{"formula": "(10-10)-oriented Mg6La2Ge3 surface", "sg": "#189", "case": "21.3 Å film", "xc": "DFT (PBEsol)", "work function [eV]": 3.82}
{"formula": "(101)-oriented BaAl2Ge2 surface", "sg": "#139", "case": "8.1 Å film", "xc": "EV93", "density of states within about 0.2 eV of the Fermi level [states/eV per atom]": 0.368}
{"formula": "RhNi2Zn3", "sg": "#123", "xc": "DFT (PBEsol)", "density of states within about 0.2 eV of the Fermi level [states/eV per atom]": 0.348, "shear modulus (Hill average) [GPa]": 65.56, "Young's modulus (Hill average) [GPa]": 175.5, "elastic constant C11 [GPa]": 210.6, "elastic constant C12 [GPa]": 177.2, "elastic constant C13 [GPa]": 151.7}
{"formula": "monoclinic yttria", "sg": "#12", "case": "substitutional As on the O site (As_O) (site 5 of 5), 1 in 18", "xc": "r2SCAN+D3(BJ)", "net spin moment of the cell [μB]": 1, "largest spin moment on one atom [μB]": 0.435}
{"formula": "(11-20)-oriented Hf4GaAsN2 surface", "sg": "#187", "case": "8.2 Å film", "xc": "DFT (PBEsol)", "density of states within about 0.2 eV of the Fermi level [states/eV per atom]": 0.485}
{"formula": "RhSbO4", "sg": "#109", "case": "neutral vacant Sb site (Va_Sb), 24-atom cell", "xc": "r2SCAN meta-GGA", "mean outward shift of the defect site's first shell of neighbours [Å]": 0.149, "largest shift of a host atom [Å]": 0.251}
{"formula": "(010)-oriented monoclinic wolframite scandium niobate surface", "case": "11.3 Å film", "xc": "mBEEF", "remark": "doubtful: it includes the strain energy of another functional's geometry", "surface energy [J/m2]": 0.87}
{"formula": "NbW3Mo2", "sg": "P4/mmm", "case": "(110) surface, 8.9 Å film", "xc": "DFT (PBEsol)", "work function [eV]": 4.73}
{"formula": "CaRhFeAsP", "sg": "#5", "xc": "RPA@r2SCAN", "remark": "doubtful: it includes the strain energy of another functional's geometry", "energy of mixing from CaRhFeP2 and CaRhFeAs2 in the I-4m2 structure [meV/atom]": -2.931}
{"formula": "Ag4GaSn", "sg": "#12", "case": "neutral native Ag interstitial (Ag_i), 24-atom cell", "xc": "r2SCAN meta-GGA", "largest shift of a host atom [Å]": 2.274}
{"formula": "MoIr3", "sg": "#194", "case": "substitutional Mn on the Ir site (Mn_Ir), 1 in 18", "xc": "HSE06 hybrid DFT", "density of states within about 0.4 eV of the Fermi level [states/eV per atom]": 0.428}
{"formula": "NaTl2MnCl6", "sg": "#87", "case": "neutral native Tl interstitial (Tl_i), 30-atom cell", "xc": "DFT-LDA", "net spin moment of the cell [μB]": 13, "largest spin moment on one atom [μB]": 4.457}
{"formula": "Co5Pt3Pd2", "sg": "#123", "xc": "HSE06 hybrid DFT", "density of states within about 0.4 eV of the Fermi level [states/eV per atom]": 0.437, "spin polarisation near the Fermi level [%]": -50.77, "largest spin moment on one atom [μB]": 2.394}
{"formula": "In4GaP5", "sg": "#119", "xc": "vdW-DF2", "remark": "doubtful: it includes the strain energy of another functional's geometry", "formation energy [eV/atom]": -0.20}
{"formula": "(010)-oriented AgSnInSe3 surface", "sg": "#63", "case": "13.4 Å film", "xc": "DFT (PBEsol)", "surface energy [J/m2]": 0.21}
{"formula": "CoPtNi3Al5", "sg": "#99", "case": "substitutional Hg on the Al site (Hg_Al) (site 5 of 5), 1 in 20", "xc": "BEEF-vdW", "density of states within about 0.4 eV of the Fermi level [states/eV per atom]": 0.470}
{"formula": "Pb2HgO2Cl2", "sg": "C2/m", "xc": "HSE03", "calculated band gap [eV]": 2.99}
{"formula": "Ni7Sn", "sg": "#225", "case": "substitutional Pt on the Ni site (Pt_Ni) (next to 12 Ni), 1 in 28", "xc": "DFT (PBEsol)", "substitution energy [eV]": -0.68}
{"formula": "(100)-oriented PrCoGe3 surface", "sg": "#107", "case": "4.2 Å film", "xc": "MACE-MPA-0 (machine-learned potential)", "surface energy [J/m2]": 0.99}
{"formula": "ScInN2", "sg": "Pmmm", "case": "neutral N vacancy (next to 6 Sc), 24-atom cell", "xc": "r2SCAN meta-GGA", "mean outward shift of the defect site's first shell of neighbours [Å]": 0.089, "largest shift of a host atom [Å]": 0.098}
{"formula": "Lu2PbCl2", "sg": "R-3m", "case": "sheet, 1 layer", "xc": "r2SCAN+D3(BJ)", "cleavage energy [J/m2]": 0.23}
{"formula": "IrAsTe", "case": "(010) film, about 12 Å thick, with Se for the outermost Te", "xc": "DFT (PBEsol)", "electron affinity [eV]": 4.64}
{"formula": "(010)-oriented InGa4PAs4 surface", "sg": "#44", "case": "8.1 Å film", "xc": "r2SCAN meta-GGA", "ionization energy [eV]": 5.15}
{"formula": "NaBC", "sg": "P63/mmc", "case": "(11-20) surface, 7.0 Å film", "xc": "HLE17", "electron affinity [eV]": 1.93}
{"formula": "(110)-oriented FeRh5Ga4 surface", "sg": "#123", "case": "6.3 Å film", "xc": "HSE06 hybrid DFT", "density of states within about 0.2 eV of the Fermi level [states/eV per atom]": 0.296, "spin polarisation near the Fermi level [%]": -24.07, "largest spin moment on one atom [μB]": 3.707}
{"formula": "MnFe2Al3", "case": "(101) film, about 8 Å thick ({310} on the underlying cubic axes), with Cd for the outermost Al", "xc": "DFT (PBEsol)", "mean distance to the nearest neighbour [Å]": 2.501, "height between the outermost atoms [Å]": 8.018, "distance from a replaced site to the nearest atom of the rest of the film [Å]": 2.706}
{"formula": "(101)-oriented K2OsO2Cl4 surface", "sg": "#139", "case": "10.8 Å film", "xc": "SevenNet-l3i5 (machine-learned potential)", "surface energy [J/m2]": 0.03}
{"formula": "SrLaRh5As2", "sg": "#123", "case": "substitutional Ce on the La site (Ce_La), 1 in 4", "xc": "DFT (PBEsol)", "substitution energy [eV]": -0.90}
{"formula": "InGa4P2Sb3", "sg": "R3m", "case": "neutral Sb vacancy (site 1 of 3), 30-atom cell", "xc": "HSE06 hybrid DFT", "density of states within about 0.4 eV of the Fermi level [states/eV per atom]": 0.147}
{"formula": "(101)-oriented Sc2Ge surface", "sg": "#129", "case": "10.6 Å film", "xc": "DFT-LDA", "work function [eV]": 2.66}
{"formula": "Hf2Ta2Se7Te", "sg": "#6", "case": "neutral vacant Se site (Va_Se) (site 3 of 7), 24-atom cell, from the pure elements", "xc": "rVV10", "formation energy [eV]": 2.20}
{"formula": "CaPb2O2Cl2", "case": "neutral vacant Cl site (Va_Cl) in a sheet, 35-atom cell", "xc": "DFT-LDA", "remark": "doubtful", "ionization energy [eV]": 3.91}